DFT results

Q: What does r2SCAN give for hexagonal Li₂Ni₁₂Si₇ (P6̄, #174)?
A: The ratio of the second-greatest to the greatest of the three principal plasma energies is 0.83, the share of sunlight that a flat surface absorbs is 40 %, the transmittance of daylight through a film 10 nm thick is 23 %, the plasmonic quality −ε1/ε2 at 633 nm is 0.12, the reflectance at 633 nm is 58 % and the contrast of the reflectance between polarisations at 633 nm is 1 points.

Task: estimate the r2SCAN result for tetragonal Hg₂GeSiSb₄ (I4̄, #82) (remark: only rough, in a semimetal).
Answer: ratio of the second-greatest to the greatest of the three principal plasma energies 0.88

Q: What does r2SCAN give for cubic La₄Os₆O₁₉ (I23, #197) (remark: only rough, in a semimetal)?
A: The ratio of the second-greatest to the greatest of the three principal plasma energies is 0.80.

Q: What does r2SCAN give for orthorhombic Sc₆Fe₂In (Immm, #71)?
A: The ratio of the second-greatest to the greatest of the three principal plasma energies is 0.89, the share of sunlight that a flat surface absorbs is 45 %, the transmittance of daylight through a film 10 nm thick is 26.2 %, the plasmonic quality −ε1/ε2 at 555 nm is 0.08, the reflectance at 555 nm is 52 % and the contrast of the reflectance between polarisations at 555 nm is 5 points.

Task: estimate the r2SCAN result for Sc3Sb2Se (C2/m).
Answer: ratio of the second-greatest to the greatest of the three principal plasma energies 1, share of sunlight that a flat surface absorbs 59 %, transmittance of daylight through a film 10 nm thick 37 %, plasmonic quality −ε1/ε2 at 633 nm 0.00, reflectance at 633 nm 38 % and contrast of the reflectance between polarisations at 633 nm 1 points

Task: estimate the r2SCAN+rVV10 result for hexagonal Y₁₀In₃Bi₃ (P6̄2m, #189).
Answer: ratio of the second-greatest to the greatest of the three principal plasma energies 1, share of sunlight that a flat surface absorbs 51 %, transmittance of daylight through a film 10 nm thick 30 %, plasmonic quality −ε1/ε2 at 633 nm 0.00, reflectance at 633 nm 50 % and contrast of the reflectance between polarisations at 633 nm 1 points

Q: What does r2SCAN give for A15 Ti₃Pt?
A: The ratio of the second-greatest to the greatest of the three principal plasma energies is 0.95, the share of sunlight that a flat surface absorbs is 37 %, the transmittance of daylight through a film 10 nm thick is 21 %, the plasmonic quality −ε1/ε2 at 633 nm is 0.41, the reflectance at 633 nm is 67 % and the contrast of the reflectance between polarisations at 633 nm is 0 points.

Task: estimate the r2SCAN+rVV10 result for monoclinic Hf₄CO (P2₁/c, #14).
Answer: ratio of the second-greatest to the greatest of the three principal plasma energies 0.68, share of sunlight that a flat surface absorbs 49 %, transmittance of daylight through a film 10 nm thick 35 %, plasmonic quality −ε1/ε2 at 633 nm 0.00, reflectance at 633 nm 47 % and contrast of the reflectance between polarisations at 633 nm 9 points

Task: estimate the r2SCAN result for monoclinic Sc₃Te₂Se (C2/m, #12).
Answer: ratio of the second-greatest to the greatest of the three principal plasma energies 0.83, share of sunlight that a flat surface absorbs 54 %, transmittance of daylight through a film 10 nm thick 66 %, plasmonic quality −ε1/ε2 at 633 nm 0.17, reflectance at 633 nm 35 % and contrast of the reflectance between polarisations at 633 nm 8 points

Q: What does r2SCAN give for tetragonal MnCo₅Ga₂ (I4/mmm, #139)?
A: The ratio of the second-greatest to the greatest of the three principal plasma energies is 0.96, the share of sunlight that a flat surface absorbs is 40 %, the transmittance of daylight through a film 10 nm thick is 26 %, the plasmonic quality −ε1/ε2 at 633 nm is 0.14, the reflectance at 633 nm is 56 % and the contrast of the reflectance between polarisations at 633 nm is 6 points.

Task: estimate the r2SCAN result for Sc2SbTe (R-3m).
Answer: ratio of the second-greatest to the greatest of the three principal plasma energies 1, share of sunlight that a flat surface absorbs 60 %, transmittance of daylight through a film 10 nm thick 42 %, plasmonic quality −ε1/ε2 at 633 nm 0.00, reflectance at 633 nm 33 % and contrast of the reflectance between polarisations at 633 nm 0 points

Q: What does r2SCAN give for tetragonal Fe₅Co₄ (I4/mmm, #139)?
A: The ratio of the second-greatest to the greatest of the three principal plasma energies is 1, the share of sunlight that a flat surface absorbs is 38 %, the transmittance of daylight through a film 10 nm thick is 26 %, the plasmonic quality −ε1/ε2 at 250 nm is 1.09, the reflectance at 250 nm is 62 % and the contrast of the reflectance between polarisations at 250 nm is 1 points.

Task: estimate the r2SCAN result for hexagonal Sc₅Sn₃ (P6₃/mcm, #193).
Answer: ratio of the second-greatest to the greatest of the three principal plasma energies 1, share of sunlight that a flat surface absorbs 49 %, transmittance of daylight through a film 10 nm thick 28 %, plasmonic quality −ε1/ε2 at 633 nm 0.03, reflectance at 633 nm 55 % and contrast of the reflectance between polarisations at 633 nm 6 points

Q: What does r2SCAN+rVV10 give for tetragonal Ho₄GaSe₃ (I4/mmm, #139)?
A: The ratio of the second-greatest to the greatest of the three principal plasma energies is 1, the share of sunlight that a flat surface absorbs is 55 %, the transmittance of daylight through a film 10 nm thick is 44 %, the plasmonic quality −ε1/ε2 at 633 nm is 0.00, the reflectance at 633 nm is 42 % and the contrast of the reflectance between polarisations at 633 nm is 4 points.

Task: estimate the r2SCAN result for orthorhombic ZrRhCu (Cmcm, #63).
Answer: ratio of the second-greatest to the greatest of the three principal plasma energies 0.98, share of sunlight that a flat surface absorbs 41 %, transmittance of daylight through a film 10 nm thick 23 %, plasmonic quality −ε1/ε2 at 633 nm 0.05, reflectance at 633 nm 55 % and contrast of the reflectance between polarisations at 633 nm 10 points

Task: estimate the r2SCAN result for rhombohedral Sc₂In₂Se (R3̄m, #166).
Answer: ratio of the second-greatest to the greatest of the three principal plasma energies 1, share of sunlight that a flat surface absorbs 42 %, transmittance of daylight through a film 10 nm thick 37 %, plasmonic quality −ε1/ε2 at 633 nm 0.24, reflectance at 633 nm 55 % and contrast of the reflectance between polarisations at 633 nm 10 points